First-principles data

Formula  Space group  System  Method  Remark  Result
GaSeTeTl  -  substitutional arsenic on the tellurium site in a sheet, 25% As-doped  r²SCAN  -  density of states N(E) averaged over approximately E_F ± 0.4 eV 0.138 states/eV per atom
Ag3AuPb3Sb  Pmm2, no. 25  substitutional zinc on the antimony site, 1-in-4 replacement  PBEsol  -  density of states N(E) averaged over approximately E_F ± 0.4 eV 0.385 states/eV per atom
IrPtSi2  Pmn21, no. 31  (100)-oriented surface, 7.1 Å thin film  PBEsol  -  density of states N(E) averaged over approximately E_F ± 0.4 eV 0.439 states/eV per atom
C4SiTa3  P-43m, no. 215  neutral tantalum vacancy, cell size N_atoms = 32  PBEsol  -  density of states N(E) averaged over approximately E_F ± 0.4 eV 0.454 states/eV per atom
O8Ta2VW  P2/m, no. 10  -  r²SCAN  -  density of states N(E) averaged over approximately E_F ± 0.4 eV 0.414 states/eV per atom; spin polarization near E_F 18.07 %; max. atomic spin moment m_s 1.373 μB
AuInTe2  R3m, no. 160  -  r²SCAN  -  density of states N(E) averaged over approximately E_F ± 0.4 eV 0.193 states/eV per atom
La5Sb3  P63/mcm  neutral H interstitial, 32-atom cell  LAK  -  density of states N(E) averaged over approximately E_F ± 0.4 eV 0.786 states/eV per atom
AuGeLi2  F-43m, no. 216  substitutional gallium on the gold site, 1-in-8 replacement  LDA  doubtful: the k-mesh, or the interpolation on it, may be too coarse  density of states N(E) averaged over approximately E_F ± 0.4 eV 0.218 states/eV per atom
TiTaSi2  R-3m  neutral H interstitial, 28-atom cell  PBE  -  density of states N(E) averaged over approximately E_F ± 0.4 eV 0.566 states/eV per atom
Ti2CrN3  Immm  Bi substituting for Ti, 25% Bi  PBE  -  density of states N(E) averaged over approximately E_F ± 0.4 eV 0.403 states/eV per atom; spin polarization near E_F -12.36 %; net μ_spin per cell 4.311 μB; max. atomic spin moment m_s 2.470 μB
Ge3Si2Sn  P3m1, no. 156  neutral germanium vacancy (next to 4 Si), cell size N_atoms = 24  PBEsol  -  density of states N(E) averaged over approximately E_F ± 0.4 eV 0.237 states/eV per atom
PtRu  P4/mmm, no. 123  -  SCAN  -  density of states N(E) averaged over approximately E_F ± 0.4 eV 1.195 states/eV per atom; intraband plasma frequency ω_p (isotropic average) 9.243 eV; unscreened plasma energy in the basal plane 9.038 eV; c-axis Drude plasma frequency 9.640 eV; orientation-averaged ρλ product 3.748 10⁻¹⁶ Ω m²; basal-plane resistivity scaling figure of merit (ρ_0λ) 3.887 10⁻¹⁶ Ω m²
AuBi2NiSn6  C2, no. 5  -  r²SCAN  -  density of states N(E) averaged over approximately E_F ± 0.4 eV 0.443 states/eV per atom
C4Hf3Ta  P4/mmm, no. 123  substitutional manganese on the tantalum site, 1-in-4 replacement  PBEsol  -  density of states N(E) averaged over approximately E_F ± 0.4 eV 0.228 states/eV per atom; spin polarization near E_F 1.08 %; net μ_spin per cell 2.446 μB; max. atomic spin moment m_s 2.417 μB
Cu2NiS8Ti3  R-3m, no. 166  -  PBE  -  density of states N(E) averaged over approximately E_F ± 0.4 eV 0.420 states/eV per atom; spin polarization near E_F 10.76 %; max. atomic spin moment m_s 0.759 μB
Au9Cd3Pb2Sn  R3, no. 146  -  LDA  -  density of states N(E) averaged over approximately E_F ± 0.4 eV 0.304 states/eV per atom